Calculations on BaSrCa2O2Te2 [P3m1] (+3.6% biaxial strain in the (0001) plane) with r2SCAN+D4 yield a theoretical min. direct gap of 2.819 eV.